Simulation summary

We ran LDA on C54 TiGe2 (+1% biaxial strain in the (010) plane, other dimensions held) and found that its density of states within about 0.2 eV of the Fermi level is 0.381 states/eV per atom.

We ran r²SCAN on FeCo3Zn4 (P4/mmm) (+3% biaxial strain in the (001) plane) and found that its net moment is 0.85 μB/atom.

When Sc3InGa2Al4Sb10 (C2) is calculated with r²SCAN, the hole mass (harmonic mean over directions) is 0.653 m_e.

When Hf2TaB6 (#191) is calculated with HSEsol, the density of states within about 0.2 eV of the Fermi level is 0.153 states/eV per atom.

When C18H12N2Se2 (#2) is calculated with rVV10, the volume is 10.6 Å³/atom.

When ZnPtAg3 (Cm) is calculated with PET-MAD-S 1.6 (machine-learned potential), the bulk modulus is 110 GPa.

When Pb4HgSeTe4 (#139) is calculated with HSE, the theoretical smallest direct gap is 1.243 eV and the median energy of the optical transitions is 2.601 eV.

We ran HSE on AgCuHgSiSe4 (#82) and found that its theoretical smallest direct gap is 0.938 eV and its median energy of the optical transitions is 5.170 eV.

When BaLaNO (#29) is calculated with CAM-B3LYP, the theoretical smallest direct gap is 4.955 eV.

When Na2YLaTe4 (#10) is calculated with HSE (remark: doubtful), the mean electron mass is 0.44 m_e.

When Ga2TeS (#164) (+1.6% uniaxial strain along [1-100]) is calculated with HSE06+D3, the theoretical band gap is 0.65 eV.

When PbGe2SSe2 (P3m1) is calculated with PET-OMat-S (machine-learned potential), the volume is 24.9 Å³/atom.

When AuF3 (C2/m) (on the lattice of CuF3) is calculated with r²SCAN+D3(BJ), the mean distance to the nearest neighbour is 1.969 Å and the mean distance from the Au site to its 6 nearest neighbours is 2.133 Å.

We ran vdW-DF on Ti2Ru (#164) and found that its net moment is 0.29 μB/atom.

When vacancy-ordered double perovskite Rb2SnCl6 (Fm-3m) is calculated with GGA-PBEsol, the bulk modulus is 14 GPa.

We ran r²SCAN on CdZn2SeTe2 (#156) and found that its theoretical smallest direct gap is 0.626 eV.

When MnRuBi3 (#65) is calculated with r²SCAN, the net moment is 0.85 μB/atom.

We ran MACE-MPA-0 (machine-learned potential) on Nb6FeBi2 (P-62m) (-4.5% biaxial strain in the (11-20) plane, other dimensions held) and found that its energy relative to the unstrained cell is 105.7 meV/atom and its mean in-plane stress, positive in tension is -22.61 GPa.

When TaNbW6S12Se4 (#44) is calculated with r²SCAN+D3(BJ), the density of states within about 0.4 eV of the Fermi level is 0.200 states/eV per atom.

When VMo8 (#139) is calculated with LDA, the volume is 14.8 Å³/atom.

We ran N12 on ZrMnSb (P4/nmm) and found that its density of states within about 0.2 eV of the Fermi level is 0.958 states/eV per atom.

When MnPd4 (#2) is calculated with PET-OMat-S (machine-learned potential), the bulk modulus is 124 GPa.

When SrPb2N2 (P-3m1) is calculated with WC, the energy of formation is -0.40 eV/atom.

When Zr3NiO (Cmcm) (+0.75% biaxial strain in the (010) plane) is calculated with GGA-PBEsol, the theoretical band gap is 0.00 eV.

When SeO2 (#19) (+1.2% shear strain between [100] and [001]) is calculated with CHGNet 0.3.0+D3(BJ) (machine-learned potential), the energy relative to the unstrained cell is 0.080 meV/atom and the shear stress is 0.181 GPa.

We ran SevenNet-0 (machine-learned potential) on BaSrGa4 (P2/m) and found that its shear modulus (Hill average) is 11.89 GPa, its Young's modulus (Hill average) is 32.02 GPa, its Poisson's ratio (Hill average) is 0.347, its longitudinal speed of sound in a polycrystal is 3.192 km/s, its transverse speed of sound in a polycrystal is 1.547 km/s and its elastic Debye temperature is 170.3 K.

When TlC4O2F2 (P-1) is calculated with mBEEF, the theoretical band gap is 3.08 eV.

When HgCd3S3Te (#160) is calculated with SOGGA, the bulk modulus is 56 GPa.

We ran r²SCAN on FePt4Zn (#123) and found that its net moment is 0.67 μB/atom.

When Ba3NiRu2Ir3As6 (#22) is calculated with HISS, the density of states within about 0.4 eV of the Fermi level is 0.422 states/eV per atom.

When Ca2Zn4AlSn3 (C222) is calculated with PET-OMat-S (machine-learned potential), the volume is 22.8 Å³/atom.

We ran vdW-DF2 on LiSr2AgO4 (#123) and found that its bulk modulus is 82 GPa.